Calculated properties

With RPBE, we obtain for Ta substituting for Ru at the Σ3 (112)[1-10] symmetric tilt grain boundary in CsCl-type RuAl (one solute atom per 0.87 nm²) (remark: not checked against measurements) a min E_seg vs. substitutional solute in bulk RuAl (E_seg < 0: segregation favored) of -0.68 eV. Calculations on Li-substituted wurtzite Zn0.67Mg0.33O, 8.33% on cation sites, with 4.17% of O sites vacant to compensate (stress-free, one quasi-random Zn28Mg16Li4O46 cell) with r2SCAN+rVV10 yield an average Bader charge per Zn atom of 1.27 e, an average Bader charge per Mg atom of 1.73 e, an average Bader charge per Li atom of 0.89 e and an average Bader charge per O atom of -1.45 e. Calculations on a freestanding (110)-oriented HfO2 thin film 8 cation layers thick, cut from the ferroelectric orthorhombic Pca2_1 phase (polar axis c, with 4 H2O taken up on each face per 36 Å² cell) with LDA on r2SCAN+rVV10 geometries (remark: not checked against measurements) yield an energy with respect to the bulk monoclinic (P21/c) phase and isolated H2O at 0 K of -291.9 meV per cation and a ΔE_bulk of the parent phase relative to the m-phase (P21/c) of 48.6 meV per cation. With rev-vdW-DF2, we obtain for the reaction MoH2(Cp)* → MoH(Cp)* + H* on Si-terminated Mo3Si(110) (remark: this method missed its lab check) an activation barrier relative to the adsorbed reactant of 0.14 eV. Calculations on CH2NH adsorbed on Si-terminated ZrSi2(021) (axes c < a < b) with optB88-vdW//rev-vdW-DF2 (remark: the same calculation in rev-vdW-DF2 missed its lab check) yield an E_ad (negative = bound) of -1.91 eV and an E_f [CH4(g)/NH3(g)/H2(g) reference] of 0.44 eV. With rev-vdW-DF2, we obtain for the reaction Al(CH3CH(CH2)CH3)F2* → AlF2* + CH3CH(CH2)CH3* on Al/Rh-terminated RhAl(110) a d(Al–C) at the transition state for the bond being cleaved of 2.93 Å, a rigid-slab imaginary frequency at the first-order saddle point, given as a positive number of 62 1/cm, a total net Bader charge of the adsorbed species in the TS geometry of 0.05 e and a change in forward activation energy on including zero-point energy of -0.04 eV. Calculations on an Al atom (bonded to 3 C, and to O of the surface) of intact adsorbed AlEt3 on Ir(111), with a quarter layer of O in fcc hollows (2×2) (coverage 0.98 per nm²) with r2SCAN ΔSCF on r2SCAN+rVV10 geometries (remark: not checked against measurements; at best metastable, as a reacted form is lower) yield a core-level Al 2p3/2 binding-energy shift (relative to Al bonded to 3 C in gaseous AlEt3, after adding the adsorbate-free surface's work function) of -1.67 eV, an initial-state part of the Al 2p3/2 shift (relative to Al bonded to 3 C in gaseous AlEt3, after adding the adsorbate-free surface's work function) of 0.52 eV and a final-state (screening) part of the Al 2p3/2 shift (relative to Al bonded to 3 C in gaseous AlEt3, after adding the adsorbate-free surface's work function) of -2.19 eV. With optB88-vdW//rev-vdW-DF2, we obtain for H–N bond scission of NH* to H* + N* over Rh(111) (remark: the same calculation in rev-vdW-DF2 missed its lab check) an activation barrier relative to the adsorbed reactant of 1.23 eV. With r2SCAN+rVV10, we obtain for one CH4 molecule in amorphous SiO2 (at one cell's bottleneck, in a ring of 7 Si and 7 O atoms, centred 2.26 Å from the nearest atom of the undisturbed glass, closest contact H to O 2.13 Å, at the transition state) (remark: a learned potential made the glass) a 13th largest harmonic wavenumber of the guest species with the host immobilized of 360 1/cm and a 14th largest harmonic wavenumber of the guest species with the host immobilized of 240 1/cm. Calculations on the reaction Ru(CH2CHCH2)2(cod)* + O* → Ru(cyclo[CCH2CH2CHCHCH2CH2CH])(CH2CHCH2)2* + OH* on Ru(0001) (cod: 1,5-cyclooctadiene) with rev-vdW-DF2 (remark: this method puts whole depositions too far uphill) yield a reaction energy with each species adsorbed separately of -1.67 eV. With HISS, we obtain for a vacancy of Ga in wurtzite GaN in P63mc (net spin 1 μB at charge -2 and 0 μB at charge -3) (remark: such barriers missed their lab check, and real ones can be far lower) an electron capture barrier E_b (classical, CCD, initial charge state q = -2) of 0.15 eV, a Marcus barrier height for electron trapping at the defect with charge -2 of 0.17 eV and a non-radiative hole-capture barrier by Marcus theory, starting from charge state -3 of 1.29 eV. Calculations on the gas-phase dissociation SnMe3(acac)⁻ → SnMe3⁻ + acac (acac: acetylacetonato) with ωB97M-V//ωB97X-D3(BJ) (remark: not checked against measurements) yield a dissociation energy at 0 K of 1.91 eV. With transition-state theory on r2SCAN+rVV10, we obtain for the reaction [C5H14NSi]* + Zr(NMe2)4 → NMe2* + [C5H14NSi]Zr(NMe2)3* (Zr(NMe2)4 = tetrakis(dimethylamido)zirconium) at a full inhibitor layer of (dimethylamino)trimethylsilane (bound by SiMe3(NMe2) → SiC5H14N* + ½ H2; 2.0 per nm²) on clean W(110) surface (1.48 nm² cell, gas at 10 Pa) (remark: not checked against measurements; the product can fall back, so it assumes a further step that takes 1 s; with estimated vibrations) a log10 of net reaction events per site per second at 150 °C, disregarding competing reactions of -23.1, a log10 of net reaction events per site per second at 250 °C, disregarding competing reactions of -21.0 and a log10 of net reaction events per site per second at 350 °C, disregarding competing reactions of -20.8. Calculations on the aqueous cleavage of the Si-C bond of Si(OH)3-C(SiH3)3 (a cluster model of SiC or SiCO) by HF2⁻ (3 further explicit waters, etchant at 1 mol/L, associative path) with r2SCAN-D4/SMD//B3LYP-D4 (remark: this method missed its lab check; the change with temperature is unreliable) yield a decadic logarithm of the Eyring–Polanyi rate per bond in s⁻¹ at 80 °C with etchant at 1 mol dm⁻³ of 0.9. With DD-PBE0 on HSE06 geometries, we obtain for Ge on Si's site next to Zn on Si's site in diamond cubic Si in Fd-3m (charge +1, spin 3/2, about C3v symmetry, nucleus: Si with 4 Si at 2.36 Å, 5.95 Å from the atom with the most spin, mean of 6 alike) (remark: the ground state is unsure; probably depends on the cell's size; sensitive to the k-mesh) an atomic spin population (Voronoi partitioning) of 0.031 electrons. Calculations on the product complex of the gas-phase reaction Si(CH3)2(N(CH3)2)2 + Si(O)(OSiH3)3 → Si(CH2)(CH3)(N(CH3)2)2 + Si(OH)(OSiH3)3 (doublet; second reactant: a molecular model of a non-bridging oxygen, which is an Si-O radical; surface modeled: silica) with ωB97M-V//ωB97X-D3(BJ) (remark: not checked against measurements) yield an enthalpy minus the summed enthalpies of the isolated reactants, all at 298 K of -135.7 kJ mol⁻¹.